| Formula | Symmetry | Method | Remark | Result |
|---|---|---|---|---|
| InPdCoHf | P-43m, No. 215 | DFT-r2SCAN | doubtful: it includes the strain energy of another functional's geometry | energy relative to the ordered F-43m structure -32.17 meV atom⁻¹ |
| Ca2RuO4 | I4/mmm | DFT-PBEsol | - | density of states within about 0.2 eV of the Fermi energy 0.446 states/eV per atom |